amorphous Al2O3 with 7.2 F per nm², reaction F* + Hf(MeCp)2Me(OMe) → OMe* + Hf(MeCp)2MeF (Hf(MeCp)2Me(OMe) = methoxo(methyl)bis(methylcyclopentadienyl)hafnium), 2.22 nm² cell | r²SCAN+rVV10 (remark: one patch of a glass that a learned potential made; the slab has a lower form) | dTS(Hf–F) of the bond formed in the reaction 2.06 angstrom | dTS(O–Al) of the bond formed in the reaction 1.74 angstrom | Hf–O separation at the saddle point for the bond that breaks 3.07 angstrom | F–Al separation at the saddle point for the bond that breaks 1.87 angstrom | minimum possible magnitude of the transition state's imaginary frequency 33 cm-1 | ZPE(TS) − ZPE(separated reactants) 0.10 eV